Simulation summary

| compound | case | functional | remark | result |
|---|---|---|---|---|
| In-Ga-Zn oxide (amorphous, 1:1:2 metal atomic ratio) | O atom (bonded to 2 In and 1 Ga; to 2 In, 1 Ga and 1 Zn without the defect; 2.78 Å from the defect) at an O vacancy holding one H (charge +1; as H on metal; the missing O was bonded to 1 In, 1 Ga and 2 Zn; nearest metals Zn at 2.0 Å, Zn at 2.0 Å, In at 2.2 Å, Ga at 2.5 Å and Zn at 3.4 Å) | DFT-r2SCAN | such values missed their lab check; a learned potential made the glass | C_Q (e²qQ/h) of ¹⁷O 3.56 MHz; asymmetry parameter of the nuclear quadrupole interaction 0.35 |
| Al-O bond breaking by HF(aq) plus H3O⁺(aq) in Al2O3 modeled as an Al(OH)F(H2O)-OAl(OH)2(H2O) cluster | extra explicit H2O: 3, etchant: 1 mol/L, preassociated, pathway: metal binds incoming ligand first | ωB97M-V/C-PCM//B3LYP-D4 | this method missed its lab check; the change with temperature is unreliable; the metal has fewer neighbors than in many solids, so may react far more easily than its film; the metal may hold too few waters; ωB97M-V's barriers on metals are below measured ones; forms with a further bridge, which can be much lower, were left out | log10(k_Eyring/s⁻¹) per bond at 80 °C with 1 mol/L pre-associated etchant 3.7 |